First-principles data

compound	space group	case	functional	remark	calculated VBM–CBM gap [eV]
AmOCl	P4/nmm	+0.75% uniaxial strain along [110]	HSE06	doubtful	2.27
Nb₃Fe	P4/mmm	-	AM05	-	0.00